Simulation summary

## CrFe3O6 (space group R3)
GGA-PBE results
remark: doubtful
average electron effective mass: 3.08 m0

## Sr2HfSnO6 (space group I4/m)
r²SCAN results
average electron effective mass: 0.39 m0

## cubic perovskite SrSnO3, 8 GPa
r²SCAN results
average electron effective mass: 0.25 m0

## rutile SnO2 (space group P4_2/mnm)
GGA-PBEsol results
average electron effective mass: 0.18 m0
experiment: electron mass = 0.3 m_e (density-of-states)

## GaBPAs (space group R3m)
SCAN results
average electron effective mass: 0.31 m0

## HfTi2SiO8 (space group Pmmm)
optB88-vdW+U results
average electron effective mass: 0.89 m0

## ScAgTi2O6 (space group I-42m)
mBJ results
average electron effective mass: 1.75 m0

## WMo3O12 (space group Pm)
r²SCAN results
average electron effective mass: 0.96 m0

## Zr5SiN8 (space group R-3m), 10 GPa
GGA-PBEsol results
average electron effective mass: 0.31 m0

## ZrSn2GeSi2N8 (space group Pm), uniaxially strained by -3% along [001]
LDA results
average electron effective mass: 0.31 m0

## GeSi3O8 (space group Fmm2)
r²SCAN results
average electron effective mass: 0.62 m0

## InGa2AlO6 (space group R3), -1.5% biaxial strain in the (0001) plane
WC results
average electron effective mass: 0.24 m0